DFT (r2SCAN) predicts that LaPtSn2 (Cmcm) has a mean imaginary dielectric constant ε₂ due to interband transitions at wavelengths of 800 to 2500 nm of 22.